Calculated properties

Hf2Zr2S4TeSe3, sheet | AM05 (remark: doubtful) | electron affinity χ 5.3 eV
ZrGeO4 in I4_1/a, (001) facet, film 5.3 angstroms in thickness | GGA-PBE | electron affinity χ 3.9 eV
tetragonal MgH2, (001) facet, film 18.0 angstroms in thickness | GGA-PBEsol | electron affinity χ 2.1 eV
lithium nickel oxide LiNiO2 in C2/m, (100) facet, film 4.8 angstroms in thickness | GGA-PBE | electron affinity χ 6.4 eV
ordered SnSe1.25S0.75 in Cm, sheet, number of layers: 3 | rVV10 (remark: doubtful) | electron affinity χ 5.4 eV
MgP2SnS6 in C2, sheet, number of layers: 2 | r²SCAN+rVV10 | electron affinity χ 3.8 eV
BiSbTe2Se, sheet | HSE06@PBE (remark: doubtful) | electron affinity χ 4.2 eV
Al2InGa3Sb6 in Cm, (010) surface, 19.7 Å film | LAK | electron affinity χ 3.9 eV
InAlN2 in Pmn21, (100) surface, 8.2 Å film | GGA-PBEsol | electron affinity χ 4.3 eV
gallium aluminum arsenide Ga2AlAs3 in Imm2, (100) facet, film 6.0 angstroms in thickness | r²SCAN+D3(BJ)-ATM | electron affinity χ 4.8 eV
cadmium tantalum vanadium oxide CdTaVO6 in Cm, (010) facet, film 3.7 angstroms in thickness | GGA-PBEsol | electron affinity χ 4.9 eV
ordered Hf0.5Zr0.5S2 in C2/m, sheet, number of layers: 2 | PBE+D3(BJ) | electron affinity χ 5.3 eV
ordered Si1.5Ge0.5C in C222_1, (110) facet, film 13.6 angstroms in thickness | GGA-PBE | electron affinity χ 4.0 eV
WSeS in C2/m, sheet, number of layers: 2 | PBE+D3(BJ) | electron affinity χ 3.8 eV
ordered Sc0.5In0.5N in I4_1/amd, (001) facet, film 9.1 angstroms in thickness | DFT-LDA | electron affinity χ 4.0 eV
WMoS2Se2 in Cm, sheet, 1 layer | PBE+D3(BJ) | electron affinity χ 3.7 eV